Computed values

Formula & System & Functional & Remark & ¹⁷O quadrupole coupling constant (C_Q) [MHz] \\
\hline
InGaZnO$_{4}$ (amorphous, low density, 5.53 g/cm³) & O atom (bonded to 3 In and 1 Ga; 2.93 Å from the defect) at interstitial H (charge +1; as a hydroxyl; nearest metals Ga at 2.3 Å, Ga at 2.3 Å, Zn at 2.5 Å, In at 2.9 Å and In at 3.0 Å) & LAK on r2SCAN geometries & such values missed their lab check; a learned potential made the glass; includes a lasting rearrangement of the glass & 2.78 \\